## otherwise H-covered Ge(001)-2×1, reaction AsH2* + H* → AsH* + H2(g) (elimination from an adsorbed fragment; the group's H leaves with the other site's H) at the two atoms of one dimer (Ge-AsH2 and Ge-H), 2.56 nm² cell
transition-state theory on r²SCAN+rVV10 results
remark: not checked against measurements
log10 of the rate constant of crossing the barrier in s⁻¹ (300 °C): -0.9
log10 of the rate constant of crossing the barrier in s⁻¹ (400 °C): 1.3
log10 of the rate constant of crossing the barrier in s⁻¹ (500 °C): 3.0

## a-HfO$_{2}$ (6.7 OH/nm²), surface Hf atom (bonded to 6 O, and to Cl of the adsorbate; 3.3 Å below the adsorbate-free surface's top heavy atom) beside intact adsorbed GaCl3, 0.84 nm⁻² coverage
HSE06 ΔSCF on r²SCAN+rVV10 geometries results
remark: its lab check passed, but had no case like this; one small patch, and a learned potential made the glass; a bond of the surface opens; less sure for a transition metal in a compound
core-level Hf 4f7/2 binding-energy shift (relative to the substrate's own line): 0.32 eV

## product complex of the gas-phase protolysis Al(N(CH$_{3}$)$_{2}$)3 + CH$_{3}$SH → Al(N(CH$_{3}$)$_{2}$)2(CH$_{3}$S) + HN(CH$_{3}$)$_{2}$, spin singlet
ωB97X-D3(BJ) results
H-N distance (bond that the reaction forms): 1.02 Å
H-N Mayer bond order (bond that the reaction forms): 0.93

## 4H-silicon carbide, scandium atom occupying a silicon lattice site adjacent to a chlorine atom occupying a carbon lattice site, 4H polytype, charge 0, Cs symmetry, atom: the defect's Cl, with 3 Si and 1 Sc as neighbours
HSE06 at r²SCAN's lattice results
single-atom (Einstein) wavenumber (stiffest axis, with all other atoms held, 96-site cell, one k-point): 304 cm-1

## vanadium at the [1$\bar{1}$0] tilt Σ3 (111) symmetric coincidence-site-lattice grain boundary in BCC Mo, areal solute density 1/0.69 nm⁻²
DFT (PBEsol) results
remark: only its sign in r2SCAN was checked against measurements
Rice-Wang change in the work of separation per solute atom (negative if embrittling) (solute left where the cleavage finds it): 0.17 eV

## COOH adsorbed on Ru(0001) precovered with 1.3 dmpd per nm², 1.59 nm² cell, dmpd: 2,4-dimethylpentadienyl
r²SCAN+rVV10//rev-vdW-DF2 results
remark: the same calculation in rev-vdW-DF2 missed its lab check on clean surfaces; the clean surface's cell may differ in width
change in adsorption energy from the clean surface (positive if weaker): -0.07 eV

## interstitial O near the interfaces of SiO$_{2}$ on 4H-SiC(0001) and (000-1), 0.4 Å into the amorphous SiO2 from interface 2, the C face, (000-1), of 4H-SiC against SiO2, bonded to 1 C + 1 Si at charge +1, bonded to 3 Si at charge -2
TASK results
remark: one site in one model; one charge is only metastable; the same calculation in HSE06 missed its lab check
transition level above valence band of 4H-SiC (+1/0): -1.70 eV
transition level above valence band of 4H-SiC (0/-1): 3.06 eV

## tetragonal P42/nmc HfO$_{2}$ (100) film sandwiched between Rh(110) electrodes under short-circuit conditions, 8 cation monolayers, lattice of the polar phase, pc indices, fourfold axis in the plane, pointing along the polar phase's long axis, fcc Rh pseudomorphically strained to the film, abrupt interfaces, one domain
TASK on r²SCAN+rVV10 geometries results
remark: not checked against measurements
out-of-plane electric field in the film (magnitude): 1.0 MV/cm

## niobium disilicide in P6$_{2}$22, dissolved Al, rich limits from the elemental reference phases or the onset of spontaneous vacancy formation, neglecting secondary compound phases
RPBE on r²SCAN geometries results
remark: the same calculation in r2SCAN missed its lab check
equilibrium activation energy of diffusion by Si vacancies, from its most stable site (Nb-rich): 2.26 eV
equilibrium activation energy of diffusion by Si vacancies, from its most stable site (Si-rich): 3.05 eV

## the gas-phase dissociative electron attachment e⁻ + VCl3(NHtBu) → VCl2(NHtBu) + Cl⁻
PBE0-D3(BJ)//ωB97X-D3(BJ) results
remark: not checked against measurements
thermochemical threshold energy at 0 K: -0.19 eV

## zinc-blende CdTe in F-43m, Ti on Cd's site, net spin 1 μB at charge +1 and 2 μB at charge 0
r2SCAN meta-GGA results
mass-weighted displacement ΔQ between the charge states (+1/0): 2.76 amu^½ Å
largest displacement of an atom between the charge states (+1/0): 0.08 Å

## Y-doped wurtzite Al$_{0.67}$Sc$_{0.33}$N with Y on 16.7% of cation sites, (0001) thin film, in-plane biaxial strain -2%, one Al$_{24}$Sc$_{16}$Y$_{8}$N$_{48}$ quasirandom supercell, homogeneous ferroelectric switching along the path through the planar h-BN-like configuration
r2SCAN meta-GGA results
remark: not checked against measurements
switching barrier: 294.8 meV per formula unit
energy of the reversed state relative to the start, with the dopants left in place: -1.0 meV per formula unit

## gaseous RhClBr, name: bromochlororhodium
r²SCAN-D4//ωB97X-D3(BJ) results
remark: not checked against measurements; this method's vertical and adiabatic electronic energies are in an impossible order, so at least one is poor
vertical ionization energy: 9.42 eV

## amorphous InGaZnO_x (In/Ga/Zn molar ratio 1/4/1), O atom (bonded to 1 In and 2 Ga; 2.46 Å from the defect) at an O vacancy holding one H (charge -1; as H on metal; the missing O was bonded to 1 In and 2 Ga; nearest metals In at 1.8 Å, Ga at 1.8 Å, Ga at 2.4 Å, Ga at 3.2 Å and Ga at 3.3 Å)
r2SCAN meta-GGA results
remark: such values missed their lab check; a learned potential made the glass; metals trap two of the electrons, and in HSE06 such forms are almost never as stable as charge +1
quadrupole coupling C_Q of ¹⁷O: 4.36 MHz
field-gradient asymmetry η: 0.49

## scission of surface-bound CHCHCCHCHCHC into surface-bound CCHCHCHC and C$_{2}$H$_{2}$ on Rh(100)
harmonic transition-state theory on rev-vdW-DF2 results
remark: this method missed its lab check on barriers
log10 of the forward rate constant in s⁻¹ (200 °C): 1.5
log10 of the forward rate constant in s⁻¹ (300 °C): 3.5
log10 of the forward rate constant in s⁻¹ (400 °C): 5.0
log10 of the backward rate constant in s⁻¹ (300 °C, per site at unit coverages): 0.7

## N in fcc Ir (at the Σ3 (111)[1$\bar{1}$0] coherent twin STGB), 1.3 solute atoms/nm²
DFT (PBEsol) results
remark: the same calculation in r2SCAN missed its lab check
segregation energy from its most stable site in bulk Ir (negative if bound) (most stable site): -0.08 eV